Formula	Symmetry	Case	Functional	Result
ScY3O6	#148	Sc 2p3/2 level	HSE06	binding energy from the valence band top 397.45 eV
SrNb2V2O11	Cm	V 2p3/2 core level	HSE06	binding energy from the valence band top 513.95 eV
ZnInAsTe	R3m	As 3d5/2 core level	HSE06	binding energy from the valence band top 39.67 eV
Fe2CsS3	#63	Fe 2p3/2 level	HSE06	binding energy from the valence band top 705.96 eV
alpha-arsenic telluride	#12	As 3d level, reference: arsenic, in space group 166	r²SCAN	binding energy from the valence band top 41.42 eV; binding energy shift -0.28 eV; initial state part of the shift -0.22 eV; screening part of the shift -0.07 eV
ordered In0.5Ga0.5N	#26	Ga 2p level, reference: gallium, in space group 64	r²SCAN	binding energy from the valence band top 1115.62 eV; binding energy shift -0.78 eV; initial state part of the shift -2.12 eV; screening part of the shift 1.35 eV
selenium dioxide (SeO2)	#135	Se 3d5/2 level	HSE06	binding energy from the valence band top 55.72 eV
Gd2TiO5	Pnma	Ti 2p3/2 core level	HSE06	binding energy from the valence band top 454.81 eV
MoY6O12	#148	Mo 3d5/2 level	HSE06	binding energy from the valence band top 229.48 eV
palladium selenite (PdSeO3)	#11	O 1s level	HSE06	binding energy from the valence band top 528.70 eV
VNbO5	#62	Nb 3d5/2 level	HSE06	binding energy from the valence band top 203.32 eV
eulytite (bismuth orthosilicate)	-	Si 2p level, reference: silicon, in space group 227	r²SCAN	binding energy from the valence band top 99.38 eV; binding energy shift 0.59 eV; initial state part of the shift -1.24 eV; screening part of the shift 1.83 eV